1. atomic Pt adsorbed on Si-terminated PtSi(011) (axes b < a < c) precovered with 5.1 Cl per nm², 1.58 nm² cell: rev-vdW-DF2 (remark: the surface itself rearranges) minimum bond length from adsorbed-species platinum to surface silicon 2.29 angstrom, shortest bond between an Pt atom of the adsorbate and an Pt atom of the surface 2.79 angstrom